Q: What does transition-state theory on HSE06-D3(BJ)//r²SCAN+rVV10 with a ωB97M-V cluster correction give for the etch step (*O)3Si(NH2) + H2O(g) → (*O)2Si(NH2)(OH) + *OH (H2O breaking the Si-O back bond) on (101)-oriented α-cristobalite SiO<sub>2</sub> with 4.9 single surface silanol groups per square nanometer (1.63 nm² cell) (remark: r2SCAN+rVV10 missed its lab check on barriers)?
A: The log10(r/s⁻¹) for barrier crossing per vacant site from the gas at 1 Torr and 25 °C is -18.0, the log10(r/s⁻¹) for barrier crossing per vacant site from the gas at 1 Torr and 250 °C is -9.6, the log10(r/s⁻¹) for barrier crossing per vacant site from the gas at 1 Torr and 600 °C is -5.1, the log10 of the rate constant in s⁻¹ for reaction from the adsorbed state at 25 °C is -15.2, the log10 of the rate constant in s⁻¹ for reaction from the adsorbed state at 250 °C is -3.6 and the log10 of the rate constant in s⁻¹ for reaction from the adsorbed state at 600 °C is 2.5.

Q: What does transition-state theory on ωB97M-V//r²SCAN+rVV10 with a CCSD(T) cluster correction give for the etch step (*O)(*Si)(*SiH)SiH + HCl(g) → (*O)(*Si)SiHCl + *SiH2 (HCl breaking the Si-Si dimer bond; O inserted in one of its back bonds) on Si(100)-(2×1) slab fully H-capped at the dimers, one H per dimer atom (1.18 nm² cell) (remark: r2SCAN+rVV10 missed its lab check on barriers)?
A: The log10(rate/s⁻¹) per free site, from the gas at 1 Torr and 25 °C is -22.1, the log10(rate/s⁻¹) per free site, from the gas at 1 Torr and 250 °C is -11.2, the log10(rate/s⁻¹) per free site, from the gas at 1 Torr and 600 °C is -5.3, the log10 of the rate constant (s⁻¹) from the adsorbed state at 25 °C is -17.0, the log10 of the rate constant (s⁻¹) from the adsorbed state at 250 °C is -4.3 and the log10 of the rate constant (s⁻¹) from the adsorbed state at 600 °C is 2.4.

Q: What does transition-state theory on RPBE//r²SCAN+rVV10 give for the reaction SbH3(g) → SbH2* + H* (dissociative adsorption) at the two atoms of one dimer (bare Ge and bare Ge) on clean Si(001)-2×1 (2.36 nm² cell) (remark: r2SCAN+rVV10 missed its lab check on barriers; a barrierless path may exist)?
A: The log10(rate/s⁻¹) per free site from the gas at 1 Torr, 400 °C is -0.7, the log10(rate/s⁻¹) per free site from the gas at 1 Torr, 600 °C is 0.1, the log10(rate/s⁻¹) per free site from the gas at 1 Torr, 800 °C is 0.6, the log10(rate/s⁻¹) per free site from the gas at 1 Torr, 1000 °C is 1.0, the log10 of the rate constant in s⁻¹ from the adsorbed state at 400 °C is 7.9 and the log10 of the rate constant in s⁻¹ from the adsorbed state at 600 °C is 9.0.